Computed values

Crystal & System & Functional & Work function [eV] \\
\hline
WSe2 & Sc substituting for W in a sheet, 25% Sc & MS2 & 5.48 \\